Task: estimate the rev-vdW-DF2//r²SCAN+rVV10 result for the reaction SiMe(NMe2)3 → C7H20N3Si* + H* (by C-H scission; SiMe(NMe2)3 = tris(dimethylamino)(methyl)silane) on bare Mo(110) slab (1.12 nm² cell) (remark: not checked against measurements).
Answer: reaction energy from the separated reactants to the adsorbed products, with the surface annealed -2.33 eV

Task: estimate the scalar-relativistic ωB97M-V result for an isolated pair of neutral In and Te atoms (lowest electronic state found, head-on collision, by centre-of-mass energy) (remark: not checked against measurements).
Answer: turning-point distance for a collision energy of 1 eV 2.034 angstrom, turning-point distance for a collision energy of 3 eV 1.942 angstrom, turning-point distance for a collision energy of 10 eV 1.758 angstrom, turning-point distance for a collision energy of 30 eV 1.524 angstrom, turning-point distance for a collision energy of 100 eV 1.242 angstrom and turning-point distance for a collision energy of 300 eV 0.996 angstrom